Calculated properties

formula & space group & system & theory & EA [eV] \\
\hline
monoclinic AlNbO4 & C2/m & (100) surface, 5.8 Å film & PBE & 3.89 \\
ScLuO$_3$ & C2/m, No. 12 & (001) facet, 17.6 Å slab & PBEsol & 2.37 \\
ordered In$_{0.2}$Ga$_{0.8}$As & I-4, No. 82 & (100) facet, 9.1 Å slab & PBEsol & 4.15 \\
Ga3Se2S & - & sheet & SCAN & 3.83 \\
tetradymite (Bi$_2$Te$_2$S) & R-3m, No. 166 & atomically thin sheet, 2-layer stack & r2SCAN & 4.51 \\
lithium zirconium nitride & P-3m1, No. 164 & (10-11) facet, 10.0 Å slab & revPBE & 2.02 \\
metacinnabar (mercuric sulfide) & - & (110) facet, 12.5 Å slab & r2SCAN+rVV10 & 5.09 \\
ordered In$_{0.5}$Ga$_{0.25}$Al$_{0.25}$N & P3m1, No. 156 & (11-20) facet, 8.4 Å slab & HSE06@PBE & 4.36 \\
Sb2Te3 & R-3m & sheet, 3 layers & revPBE+D3(BJ) & 3.46 \\
AgP2 & P21/c & (001) surface, 10.9 Å film & PBE & 4.99 \\
SrBi2O6 & P-31m & (11-20) surface, 8.4 Å film & HSE06 & 5.81 \\
barium yttrium niobate & - & thin (110)-oriented layer, film thickness ~9 Å & r2SCAN & 2.74 \\
orthorhombic AIS & - & (100) facet, 10.5 Å slab & PW91 & 4.83 \\
GaAl$_2$P$_3$ & P3m1, No. 156 & (11-20) facet, 5.8 Å slab & HSE06@PBE & 4.92 \\
NaCdSb & Pnma, No. 62 & (010) facet, 11.8 Å slab & PBEsol & 3.66 \\
CdTe & - & (110) film, about 12 Å thick, with Se for the outermost Te & PBE & 4.43 \\
dicopper tin trisulfide & Cc, No. 9 & (010) facet, 11.4 Å slab & r2SCAN+rVV10 & 4.81 \\
Cs2NaScF6 & Fm-3m & (110) surface, 12.1 Å film & rSCAN & 1.26 \\
ordered GeS$_{0.5}$Se$_{0.5}$ & Cm, No. 8 & (010) facet, 9.6 Å slab & PBEsol & 4.16 \\
GaAlP2 & R3m & (11-20) surface, 7.7 Å film & PBE & 4.17 \\
B2AlAsSb2 & P3m1 & (11-20) surface, 7.6 Å film & PBEsol & 4.51 \\
BAlNP & R3m & (11-20) surface, 4.7 Å film & HSE06@PBE & 4.32 \\
GaAl$_2$As$_3$ & P3m1, No. 156 & (11-20) facet, 10.1 Å slab & PBE & 4.23 \\
TiGaCl$_6$ & R3, No. 146 & atomically thin sheet, 2-layer stack & r2SCAN & 5.43 \\